DFT results

Au2AgIn2 intermetallic (space group Pmmn, No. 59) was studied in DFT-r2SCAN, where its energy of formation equals -0.19 eV/atom.

Within MACE-MPA-0 (machine-learned potential), a (0 1 0)-oriented surface of RuInO4 (ruthenium indium oxide) (space group P2/c, No. 13) (11.4 Å slab) (remark: not the ground state) is found to have a surface energy of 0.66 J/m2.

AgSeTeY (space group Cmm2, No. 35) was studied in DFT-r2SCAN, where its lattice constant a equals 9.457 Å, its lattice constant b equals 10.37 Å and its lattice constant c equals 4.424 Å.

Within DFT-PBEsol, the (100) surface of HfTiNb2Ge2 (space group I4mm) (3.8 Å film) is found to have a surface energy of 2.30 J/m2.

Within HISS, a (1 1 0)-oriented surface of MgIr2In intermetallic (space group Fm-3m, No. 225) (4.5 Å slab) (remark: doubtful: it includes the strain energy of another functional's geometry) is found to have a surface energy of 1.88 J/m2.

Within DFT-PBEsol, FeNi6 intermetallic (space group R-3, No. 148) is found to have an elastic constant C13 of 124.9 GPa, an elastic constant C33 of 429.7 GPa, an elastic constant C44 of 92.76 GPa, a largest spin moment on one atom of 2.750 μB, a Poisson's ratio (Hill average) of 0.297 and a longitudinal speed of sound in a polycrystal of 6.321 km/s.

A (10-10)-oriented surface of Ti2TaZn6 intermetallic (space group P6/mmm, No. 191) (12.6 Å slab) was studied in r2SCAN+SOC, where its work function equals 4.74 eV.

Within AM05, the neutral Va(Cd) defect (site 1 of 2) in ordered Mg0.125Cd0.25Zn0.625O (space group Pm, No. 6) (32-site supercell, all Δμ = 0 relative to the elemental phases) (remark: doubtful: it includes the strain energy of another functional's geometry) is found to have a defect formation energy of 4.67 eV.

Within PET-OMat-S (machine-learned potential), the Ni(Cu) defect (next to 6 Cu and 6 Ti) in TiCuAl2 intermetallic (space group R-3m, No. 166) (1 in every 8 substituted) is found to have a substitution energy of -0.32 eV.

The neutral Ag(Pt) defect in CaPt4Ag intermetallic (space group F-43m, No. 216) (24-site supercell, all Δμ = 0 relative to the elemental phases) was studied in DFT-HSE06 (remark: doubtful: it includes the strain energy of another functional's geometry), where its defect formation energy equals 0.95 eV.

Within DFT-HSE06, the neutral Va(Ge) defect (site 4 of 4) in Rh3IrGe4 (rhodium iridium germanide) (space group Pm, No. 6) (32-site supercell, all Δμ = 0 relative to the elemental phases) (remark: doubtful: it includes the strain energy of another functional's geometry) is found to have a defect formation energy of 3.59 eV.

Within DFT-r2SCAN, a (1 0 0)-oriented surface of Rb2NaHgF6 (rubidium sodium mercury fluoride) (space group I4/m, No. 87) (9.2 Å slab) is found to have a mean distance to the nearest neighbour of 2.241 Å, a distance between the film's outermost nuclei of 8.435 Å and a shortest distance between two atoms of 2.040 Å.